- tetragonal O4PbW (I41/a), temperature: 300: Boltzmann equation in PET-MAD, on a structure that the potential relaxed and DFT didn't mean lattice thermal conductivity κL at room temperature (BTE, machine learning potential) 1.34 W/m·K, BTE-calculated κ_latt in the direction of easiest heat flow at room temperature (ML interatomic potential) 1.41 W/m·K, smallest eigenvalue of κ_lat (ML potential, phonon BTE, T = 300 K) 1.21 W/m·K, anisotropy factor κ_lat(max)/κ_lat(min) at room temperature from the BTE with MLIP force constants 1.17, κL,avg (300 K, isotopically pure, BTE, MLIP) 1.35 W/m·K, average phonon broadening relative to mode frequency at room temperature from the BTE with a machine-learning force field 5.5 %
- cubic GePtZr (F-43m), temperature: 300: Boltzmann equation in PET-MAD (on a structure that the potential relaxed and DFT didn't) mean lattice thermal conductivity κL at room temperature (BTE, machine learning potential) 13.10 W/m·K, BTE-calculated κ_latt in the direction of easiest heat flow at room temperature (ML interatomic potential) 13.10 W/m·K, smallest eigenvalue of κ_lat (ML potential, phonon BTE, T = 300 K) 13.1 W/m·K, anisotropy factor κ_lat(max)/κ_lat(min) at room temperature from the BTE with MLIP force constants 1.00, κL,avg (300 K, isotopically pure, BTE, MLIP) 13.60 W/m·K, average phonon broadening relative to mode frequency at room temperature from the BTE with a machine-learning force field 0.6 %
- Li3MgCd2As3 (I-4m2), temperature: 300, grain: 50: Boltzmann equation in PET-MAD (on a structure that the potential relaxed and DFT didn't) mean lattice thermal conductivity κL at room temperature (BTE, machine learning potential) 3.50 W/m·K, BTE-calculated κ_latt in the direction of easiest heat flow at room temperature (ML interatomic potential) 4.00 W/m·K, smallest eigenvalue of κ_lat (ML potential, phonon BTE, T = 300 K) 2.30 W/m·K, anisotropy factor κ_lat(max)/κ_lat(min) at room temperature from the BTE with MLIP force constants 1.75, κL,avg (300 K, isotopically pure, BTE, MLIP) 3.50 W/m·K, average phonon broadening relative to mode frequency at room temperature from the BTE with a machine-learning force field 2.0 %
- hexagonal B3BeKN4 (P63/mmc), temperature: 300: Boltzmann equation in PET-MAD, on a structure that the potential relaxed and DFT didn't mean lattice thermal conductivity κL at room temperature (BTE, machine learning potential) 18.35 W/m·K, BTE-calculated κ_latt in the direction of easiest heat flow at room temperature (ML interatomic potential) 26.43 W/m·K, smallest eigenvalue of κ_lat (ML potential, phonon BTE, T = 300 K) 2.19 W/m·K, anisotropy factor κ_lat(max)/κ_lat(min) at room temperature from the BTE with MLIP force constants 12.06, κL,avg (300 K, isotopically pure, BTE, MLIP) 19.95 W/m·K, average phonon broadening relative to mode frequency at room temperature from the BTE with a machine-learning force field 4.3 %
- cubic KO3Rb2Sb (P213), temperature: 300: Boltzmann equation in PET-MAD, on a structure that the potential relaxed and DFT didn't mean lattice thermal conductivity κL at room temperature (BTE, machine learning potential) 0.59 W/m·K, BTE-calculated κ_latt in the direction of easiest heat flow at room temperature (ML interatomic potential) 0.59 W/m·K, smallest eigenvalue of κ_lat (ML potential, phonon BTE, T = 300 K) 0.59 W/m·K, anisotropy factor κ_lat(max)/κ_lat(min) at room temperature from the BTE with MLIP force constants 1.00, κL,avg (300 K, isotopically pure, BTE, MLIP) 0.59 W/m·K, average phonon broadening relative to mode frequency at room temperature from the BTE with a machine-learning force field 6.2 %
- tetragonal Ce2NOSb (P42/mmc), temperature: 300: Boltzmann equation in PET-OMat, on a structure that the potential relaxed and DFT didn't mean lattice thermal conductivity κL at room temperature (BTE, machine learning potential) 5.91 W/m·K, BTE-calculated κ_latt in the direction of easiest heat flow at room temperature (ML interatomic potential) 8.00 W/m·K, smallest eigenvalue of κ_lat (ML potential, phonon BTE, T = 300 K) 1.72 W/m·K, anisotropy factor κ_lat(max)/κ_lat(min) at room temperature from the BTE with MLIP force constants 4.65, κL,avg (300 K, isotopically pure, BTE, MLIP) 5.94 W/m·K, average phonon broadening relative to mode frequency at room temperature from the BTE with a machine-learning force field 1.7 %
- cubic FeGeMo (F-43m), temperature: 300: Boltzmann equation in PET-OMat, on a structure that the potential relaxed and DFT didn't mean lattice thermal conductivity κL at room temperature (BTE, machine learning potential) 28.61 W/m·K, BTE-calculated κ_latt in the direction of easiest heat flow at room temperature (ML interatomic potential) 28.61 W/m·K, smallest eigenvalue of κ_lat (ML potential, phonon BTE, T = 300 K) 28.61 W/m·K, anisotropy factor κ_lat(max)/κ_lat(min) at room temperature from the BTE with MLIP force constants 1.00, κL,avg (300 K, isotopically pure, BTE, MLIP) 32.82 W/m·K, average phonon broadening relative to mode frequency at room temperature from the BTE with a machine-learning force field 0.5 %
- trigonal GeI2LaY (P3m1), temperature: 300: Boltzmann equation in PET-MAD, on a structure that the potential relaxed and DFT didn't mean lattice thermal conductivity κL at room temperature (BTE, machine learning potential) 2.84 W/m·K, BTE-calculated κ_latt in the direction of easiest heat flow at room temperature (ML interatomic potential) 4.16 W/m·K, smallest eigenvalue of κ_lat (ML potential, phonon BTE, T = 300 K) 0.20 W/m·K, anisotropy factor κ_lat(max)/κ_lat(min) at room temperature from the BTE with MLIP force constants 20.57, κL,avg (300 K, isotopically pure, BTE, MLIP) 2.85 W/m·K, average phonon broadening relative to mode frequency at room temperature from the BTE with a machine-learning force field 1.5 %
- rhombohedral O3TiZn (R3c), temperature: 300, grain: 20: Boltzmann equation in PET-MAD, on a structure that the potential relaxed and DFT didn't mean lattice thermal conductivity κL at room temperature (BTE, machine learning potential) 5.07 W/m·K, BTE-calculated κ_latt in the direction of easiest heat flow at room temperature (ML interatomic potential) 5.48 W/m·K, smallest eigenvalue of κ_lat (ML potential, phonon BTE, T = 300 K) 4.86 W/m·K, anisotropy factor κ_lat(max)/κ_lat(min) at room temperature from the BTE with MLIP force constants 1.13, κL,avg (300 K, isotopically pure, BTE, MLIP) 5.11 W/m·K, average phonon broadening relative to mode frequency at room temperature from the BTE with a machine-learning force field 3.5 %
- rhombohedral BBe2CsF2O3 (R32), temperature: 300: Boltzmann equation in PET-MAD, on a structure that the potential relaxed and DFT didn't mean lattice thermal conductivity κL at room temperature (BTE, machine learning potential) 3.10 W/m·K, BTE-calculated κ_latt in the direction of easiest heat flow at room temperature (ML interatomic potential) 3.84 W/m·K, smallest eigenvalue of κ_lat (ML potential, phonon BTE, T = 300 K) 1.61 W/m·K, anisotropy factor κ_lat(max)/κ_lat(min) at room temperature from the BTE with MLIP force constants 2.38, κL,avg (300 K, isotopically pure, BTE, MLIP) 3.12 W/m·K, average phonon broadening relative to mode frequency at room temperature from the BTE with a machine-learning force field 4.1 %
- Rb4Al3Ti3O12Br (P-43n), temperature: 300: Boltzmann equation in PET-MAD, on a structure that the potential relaxed and DFT didn't mean lattice thermal conductivity κL at room temperature (BTE, machine learning potential) 1.27 W/m·K, BTE-calculated κ_latt in the direction of easiest heat flow at room temperature (ML interatomic potential) 1.27 W/m·K, smallest eigenvalue of κ_lat (ML potential, phonon BTE, T = 300 K) 1.27 W/m·K, anisotropy factor κ_lat(max)/κ_lat(min) at room temperature from the BTE with MLIP force constants 1.00, κL,avg (300 K, isotopically pure, BTE, MLIP) 1.27 W/m·K, average phonon broadening relative to mode frequency at room temperature from the BTE with a machine-learning force field 4.5 %
- rhombohedral Ac2GaO6Rh (R-3), temperature: 300: Boltzmann equation in PET-MAD (on a structure that the potential relaxed and DFT didn't) mean lattice thermal conductivity κL at room temperature (BTE, machine learning potential) 2.10 W/m·K, BTE-calculated κ_latt in the direction of easiest heat flow at room temperature (ML interatomic potential) 2.40 W/m·K, smallest eigenvalue of κ_lat (ML potential, phonon BTE, T = 300 K) 2.00 W/m·K, anisotropy factor κ_lat(max)/κ_lat(min) at room temperature from the BTE with MLIP force constants 1.20, κL,avg (300 K, isotopically pure, BTE, MLIP) 2.20 W/m·K, average phonon broadening relative to mode frequency at room temperature from the BTE with a machine-learning force field 5.2 %
- tetragonal Cu3S2Se2V (P-42m), temperature: 300: Boltzmann equation in PET-OMat, on a structure that the potential relaxed and DFT didn't mean lattice thermal conductivity κL at room temperature (BTE, machine learning potential) 4.32 W/m·K, BTE-calculated κ_latt in the direction of easiest heat flow at room temperature (ML interatomic potential) 4.80 W/m·K, smallest eigenvalue of κ_lat (ML potential, phonon BTE, T = 300 K) 3.38 W/m·K, anisotropy factor κ_lat(max)/κ_lat(min) at room temperature from the BTE with MLIP force constants 1.42, κL,avg (300 K, isotopically pure, BTE, MLIP) 4.38 W/m·K, average phonon broadening relative to mode frequency at room temperature from the BTE with a machine-learning force field 2.0 %
- rhombohedral Dy3Ge3LaS12 (R3c), temperature: 300: Boltzmann equation in PET-OMat, on a structure that the potential relaxed and DFT didn't mean lattice thermal conductivity κL at room temperature (BTE, machine learning potential) 0.43 W/m·K, BTE-calculated κ_latt in the direction of easiest heat flow at room temperature (ML interatomic potential) 0.61 W/m·K, smallest eigenvalue of κ_lat (ML potential, phonon BTE, T = 300 K) 0.34 W/m·K, anisotropy factor κ_lat(max)/κ_lat(min) at room temperature from the BTE with MLIP force constants 1.76, κL,avg (300 K, isotopically pure, BTE, MLIP) 0.43 W/m·K, average phonon broadening relative to mode frequency at room temperature from the BTE with a machine-learning force field 4.4 %
- orthorhombic Ga2N5TaZn2 (Imm2), temperature: 300, grain: 20: Boltzmann equation in PET-OMAD (on a structure that the potential relaxed and DFT didn't) mean lattice thermal conductivity κL at room temperature (BTE, machine learning potential) 35.30 W/m·K, BTE-calculated κ_latt in the direction of easiest heat flow at room temperature (ML interatomic potential) 46.90 W/m·K, smallest eigenvalue of κ_lat (ML potential, phonon BTE, T = 300 K) 27.2 W/m·K, anisotropy factor κ_lat(max)/κ_lat(min) at room temperature from the BTE with MLIP force constants 1.72, κL,avg (300 K, isotopically pure, BTE, MLIP) 37.60 W/m·K, average phonon broadening relative to mode frequency at room temperature from the BTE with a machine-learning force field 0.6 %
- monoclinic Br4CdLa2Se2 (C2/m), temperature: 300: Boltzmann equation in PET-MAD, on a structure that the potential relaxed and DFT didn't mean lattice thermal conductivity κL at room temperature (BTE, machine learning potential) 1.24 W/m·K, BTE-calculated κ_latt in the direction of easiest heat flow at room temperature (ML interatomic potential) 1.66 W/m·K, smallest eigenvalue of κ_lat (ML potential, phonon BTE, T = 300 K) 0.88 W/m·K, anisotropy factor κ_lat(max)/κ_lat(min) at room temperature from the BTE with MLIP force constants 1.89, κL,avg (300 K, isotopically pure, BTE, MLIP) 1.25 W/m·K, average phonon broadening relative to mode frequency at room temperature from the BTE with a machine-learning force field 3.1 %
- scheelite-type F4SrZn, temperature: 300: Boltzmann equation in PET-MAD (on a structure that the potential relaxed and DFT didn't) mean lattice thermal conductivity κL at room temperature (BTE, machine learning potential) 1.50 W/m·K, BTE-calculated κ_latt in the direction of easiest heat flow at room temperature (ML interatomic potential) 1.70 W/m·K, smallest eigenvalue of κ_lat (ML potential, phonon BTE, T = 300 K) 1.20 W/m·K, anisotropy factor κ_lat(max)/κ_lat(min) at room temperature from the BTE with MLIP force constants 1.32, κL,avg (300 K, isotopically pure, BTE, MLIP) 1.50 W/m·K, average phonon broadening relative to mode frequency at room temperature from the BTE with a machine-learning force field 7.5 %
- monoclinic AlAu2InS4 (P2/m), temperature: 300: Boltzmann equation in PET-MAD (on a structure that the potential relaxed and DFT didn't) mean lattice thermal conductivity κL at room temperature (BTE, machine learning potential) 5.70 W/m·K, BTE-calculated κ_latt in the direction of easiest heat flow at room temperature (ML interatomic potential) 8.70 W/m·K, smallest eigenvalue of κ_lat (ML potential, phonon BTE, T = 300 K) 3.50 W/m·K, anisotropy factor κ_lat(max)/κ_lat(min) at room temperature from the BTE with MLIP force constants 2.47, κL,avg (300 K, isotopically pure, BTE, MLIP) 5.70 W/m·K, average phonon broadening relative to mode frequency at room temperature from the BTE with a machine-learning force field 2.1 %
- orthorhombic CuDyPbS3 (Pnma), temperature: 300: Boltzmann equation in PET-OMat, on a structure that the potential relaxed and DFT didn't mean lattice thermal conductivity κL at room temperature (BTE, machine learning potential) 0.62 W/m·K, BTE-calculated κ_latt in the direction of easiest heat flow at room temperature (ML interatomic potential) 0.97 W/m·K, smallest eigenvalue of κ_lat (ML potential, phonon BTE, T = 300 K) 0.33 W/m·K, anisotropy factor κ_lat(max)/κ_lat(min) at room temperature from the BTE with MLIP force constants 2.95, κL,avg (300 K, isotopically pure, BTE, MLIP) 0.62 W/m·K, average phonon broadening relative to mode frequency at room temperature from the BTE with a machine-learning force field 6.2 %
- NaCaAs (F-43m), temperature: 300: Boltzmann equation in PET-MAD, on a structure that the potential relaxed and DFT didn't mean lattice thermal conductivity κL at room temperature (BTE, machine learning potential) 7.10 W/m·K, BTE-calculated κ_latt in the direction of easiest heat flow at room temperature (ML interatomic potential) 7.10 W/m·K, smallest eigenvalue of κ_lat (ML potential, phonon BTE, T = 300 K) 7.10 W/m·K, anisotropy factor κ_lat(max)/κ_lat(min) at room temperature from the BTE with MLIP force constants 1.00, κL,avg (300 K, isotopically pure, BTE, MLIP) 7.15 W/m·K, average phonon broadening relative to mode frequency at room temperature from the BTE with a machine-learning force field 1.2 %
- Th2N2S (P-3m1), temperature: 300: Boltzmann equation in PET-MAD, on a structure that the potential relaxed and DFT didn't mean lattice thermal conductivity κL at room temperature (BTE, machine learning potential) 16.05 W/m·K, BTE-calculated κ_latt in the direction of easiest heat flow at room temperature (ML interatomic potential) 17.70 W/m·K, smallest eigenvalue of κ_lat (ML potential, phonon BTE, T = 300 K) 12.75 W/m·K, anisotropy factor κ_lat(max)/κ_lat(min) at room temperature from the BTE with MLIP force constants 1.39, κL,avg (300 K, isotopically pure, BTE, MLIP) 16.09 W/m·K, average phonon broadening relative to mode frequency at room temperature from the BTE with a machine-learning force field 0.8 %
- trigonal KLaP4Zn4 (P-3m1), temperature: 300: Boltzmann equation in PET-MAD, on a structure that the potential relaxed and DFT didn't mean lattice thermal conductivity κL at room temperature (BTE, machine learning potential) 3.66 W/m·K, BTE-calculated κ_latt in the direction of easiest heat flow at room temperature (ML interatomic potential) 4.77 W/m·K, smallest eigenvalue of κ_lat (ML potential, phonon BTE, T = 300 K) 1.45 W/m·K, anisotropy factor κ_lat(max)/κ_lat(min) at room temperature from the BTE with MLIP force constants 3.29, κL,avg (300 K, isotopically pure, BTE, MLIP) 3.81 W/m·K, average phonon broadening relative to mode frequency at room temperature from the BTE with a machine-learning force field 1.7 %
- monoclinic Li2O3Pt (C2/m), temperature: 300, grain: 20: Boltzmann equation in PET-MAD (on a structure that the potential relaxed and DFT didn't) mean lattice thermal conductivity κL at room temperature (BTE, machine learning potential) 3.60 W/m·K, BTE-calculated κ_latt in the direction of easiest heat flow at room temperature (ML interatomic potential) 4.30 W/m·K, smallest eigenvalue of κ_lat (ML potential, phonon BTE, T = 300 K) 2.50 W/m·K, anisotropy factor κ_lat(max)/κ_lat(min) at room temperature from the BTE with MLIP force constants 1.71, κL,avg (300 K, isotopically pure, BTE, MLIP) 3.60 W/m·K, average phonon broadening relative to mode frequency at room temperature from the BTE with a machine-learning force field 6.8 %
- hexagonal Hf2N2S (P63/mmc), temperature: 300: Boltzmann equation in PET-MAD, on a structure that the potential relaxed and DFT didn't mean lattice thermal conductivity κL at room temperature (BTE, machine learning potential) 12.32 W/m·K, BTE-calculated κ_latt in the direction of easiest heat flow at room temperature (ML interatomic potential) 15.52 W/m·K, smallest eigenvalue of κ_lat (ML potential, phonon BTE, T = 300 K) 5.91 W/m·K, anisotropy factor κ_lat(max)/κ_lat(min) at room temperature from the BTE with MLIP force constants 2.62, κL,avg (300 K, isotopically pure, BTE, MLIP) 12.46 W/m·K, average phonon broadening relative to mode frequency at room temperature from the BTE with a machine-learning force field 0.9 %